Simulation summary

tetragonal CrN (I4/mmm) by DFT-PBE -> a-axis length 2.931 angstrom, lattice constant c 4.120 angstrom
rhombohedral CdZnSSe (R3m) by DFT-PBEsol -> a-axis length 4.016 angstrom, lattice constant c 20.13 angstrom, ρ 5.119 g/cm3, mean nearest-neighbour (NN) spacing 2.438 angstrom, shortest interatomic distance 2.409 angstrom